DFT results

Formula & Space group & System & Method & Bulk resistivity × MFP, c direction [10⁻¹⁶ Ω m²] & Energy difference ΔE with respect to the unstrained lattice [meV atom⁻¹] & Average in-plane stress (tensile positive) [GPa] \\
\hline
rock-salt HfC & Fm-3m & +1% biaxial strain in the (001) plane & PBEsol & 28.64 & 4.400 & 5.644 \\